DFT results

K6B2AsP3 [P1] was studied in HSE06 (remark: doubtful: it includes the strain energy of another functional's geometry), where its ΔE_mix vs. C2/c K3BP2 and C2/c K3BAs2 equals 0.172 meV atom⁻¹.